First-principles data

| Formula | Space group | Functional | Atomic volume [Å3/atom] |
|---|---|---|---|
| full-Heusler TiRu₂Ge | - | r2SCAN | 14 |
| Pu₂RbF₇ | #65 | r2SCAN | 20 |